First-principles data

compound, space group, case, method, remark, defect formation energy with the Nb chemical potential set to bulk Nb [eV]
Nb2N, P-31m, neutral Nb vacancy, r2SCAN, not checked against measurements, 2.93